{"compound": "SnGeSi8", "space_group": "P1", "method": "AM05", "remark": "doubtful: it includes the strain energy of another functional's geometry", "formation energy from the elements [eV/atom]": 0.0}